According to DFT (r2SCAN), an a-SiO2/mostly crystalline HfO2 interface with a 75/25 U/B mixed-oxide layer (remark: a learned potential made the glass) has a gate threshold voltage shift of -0.336 V, an extra thickness of 3.641 angstrom and an energy difference ΔE per cation relative to the parent oxide crystal of 0.302 eV. At the DFT (r2SCAN) level, Nb3Pt on H-terminated diamond(001) shows an interfacial energy γ of 2.50 J m-2. According to r2SCAN with HSE06 band edges, a RuB2 contact to AlGaSb2(001) (remark: this method failed its lab check) has an n-type SBH of 0.39 eV and a p-type SBH of 0.45 eV. According to DFT (r2SCAN), an a-SiO2/mostly crystalline HfO2 interface with a 50/50 Ac/Zr mixed-oxide layer (remark: a learned potential made the glass) has a gate threshold voltage shift of -0.488 V, an extra thickness of 2.978 angstrom and an energy difference ΔE per cation relative to the parent oxide crystal of -0.223 eV. According to dielectric-dependent PBE0, a-SiZrO4/InP (remark: a learned potential made the glass; this method failed its lab check) has a computed dielectric film band gap (E_g) of 7.308 eV. According to r2SCAN+rVV10, a film of tetragonal MoO2(100) on β-SiB3(010) (remark: this method failed a lab check: work of separation) has an ideal work of separation of 2.39 J m-2. At the r2SCAN+rVV10 with HSE06 band edges level, a tetragonal BaTiO3(100)/monoclinic Ag2SiS3(001) heterostructure shows a valence band offset ΔE_v (positive if lower in Ag2SiS3) of -1.91 eV and a conduction band offset ΔE_c (positive if lower in Ag2SiS3) of -1.13 eV. According to a dielectric-dependent hybrid + SOC, SrTiO3/Ba0.5Pb0.5TiO3 on SrTiO3(001) (remark: this method failed a lab check: barrier for electrons) has a conduction band offset ΔE_c (positive if lower in SrTiO3) of -0.191 eV. At the DFT (r2SCAN) level, a largely disordered NiTa/a-ZrO2 gate stack, with 2 interfacial O atoms per nm² (remark: a learned potential made the glass; this method failed its lab check) shows an effective work function of the metal on the dielectric of 4.066 eV. According to r2SCAN+rVV10, P42/n Ag4SiO4(101) on P63mc MgTe(10-10) has an ideal work of separation of 1.30 J m-2, a minimum atom–atom distance between film and substrate of 1.92 angstrom and a dipole-induced potential shift at the interface of -0.37 eV. At the r2SCAN+rVV10 level, a film of rhombohedral AlF3(0001) on hexagonal GaS(0001) shows an ideal work of separation of 0.15 J m-2, a minimum atom–atom distance between film and substrate of 3.01 angstrom and a dipole-induced potential shift at the interface of 0.02 eV. At the r2SCAN+rVV10 with HSE06 band edges level, I41/a SrWO4(001) on Cm AlGa3N4(010) [wurtzite (11-20)] shows a valence band offset ΔE_v (positive if lower in AlGa3N4) of -1.87 eV and a conduction band offset ΔE_c (positive if lower in AlGa3N4) of 0.34 eV. At the r2SCAN+rVV10 level, P4/mmm PdHg(101) on I4/mmm SrO2(001) shows a minimum atom–atom distance between film and substrate of 2.81 angstrom and a dipole-induced potential shift at the interface of 0.80 eV. At the r2SCAN+rVV10 level, Au(111)/Mg2SiO4(100) (remark: this method failed a lab check: a work of adhesion's change between two substrates) shows an ideal work of separation of 0.75 J m-2, a work of adhesion (capped at twice the metal surface energy) of 0.75 J m-2 and a θ_c of 113 deg. According to r2SCAN+rVV10, P63/mmc Be(0001) on I4/mmm Sr2ZnN2(001) (remark: this method failed a lab check: work of separation) has an ideal work of separation of 1.03 J m-2. According to r2SCAN+rVV10, a film of zircon-type ZrSiO4(110) on bcc Nb(110) (remark: this method missed its lab check) has a film's out-of-plane static permittivity of 12.4.